Calculated properties

r2SCAN on r2SCAN+rVV10 geometries predicts that a C atom (bonded to H, 2 C and Co; one of 5 alike) of intact adsorbed CoCp(CO)2 on bare (10-10) face of AlN (adsorbed at an areal density of 1.08/nm²) has a net Bader charge of the carbon atom in the ground state of -0.02 e, a Bader atomic charge q(C) in the core-hole final state, hole charge counted of -1.21 e, an increase in the adsorbate's Bader electron population with the core hole (an overestimate of the charge transfer) of 0.25 and a spread of the C 1s initial-state shifts across like atoms (highest minus lowest) of 0.11 eV.
G0W0@ωB97X-D3(BJ)//ωB97X-D3(BJ) predicts that gaseous GeH3(NHtBu) (name: (tert-butylamino)germane) (remark: not checked against measurements) has a vertical ionization energy from occupied level 15 (counted from the HOMO, degenerate levels as one) of 22.4 eV, a vertical ionization energy from occupied level 16 (counted from the HOMO, degenerate levels as one) of 24.2 eV and a vertical ionization energy from occupied level 17 (counted from the HOMO, degenerate levels as one) of 27.4 eV.
r2SCAN+rVV10 gives a ferroelectric Pca2_1 Hf₀.₅Zr₀.₅O₂(001) film sandwiched between N-terminated TiN(111) electrodes under short-circuit conditions (8 cation layers, ordered alloy, rock-salt TiN pseudomorphic to the film, abrupt, single domain, P = 0 for cubic fluorite, 1/2 O vacancy per outermost top-interface cation, P pointing at the top interface) (remark: not checked against measurements; an electrode reconstructed; an electrode reconstructed in the reference capacitor; includes any change in the interface's reconstruction) an energy of the oxygen-poor interface relative to the stoichiometric one (uncorrected, chemical potential set by O₂ at 0 K) of 2.49 eV per O removed.
DFT (LDA) predicts that the P21/c monoclinic phase of HfO₂ with In dopants at 6.25% of cation sites and charge-neutralizing O vacancies at 1.56% of sites (εxx = εyy = +2% referred to the polar phase's (001) plane, this phase's own lowest-energy orientation, one SQS realization, Hf₃₀In₂O₆₃) (remark: not checked against measurements) has an energy difference from the polar Pca2_1 film, E − E_film(Pca2_1) of -79.5 meV per formula unit.